Computed values

## NaHfON [R3m]
G₀W₀@r2SCAN (with r2SCAN's spin-orbit coupling added) results
calculated smallest direct gap from G0W0 with spin-orbit coupling: 5.54 eV
lowest direct bandgap relative to the fundamental bandgap (one-shot GW with spin-orbit interaction): 0.37 eV

## beta-potassium bismuth sulfide
G₀W₀@r2SCAN (with r2SCAN's spin-orbit coupling added) results
calculated smallest direct gap from G0W0 with spin-orbit coupling: 2.06 eV
lowest direct bandgap relative to the fundamental bandgap (one-shot GW with spin-orbit interaction): 0.34 eV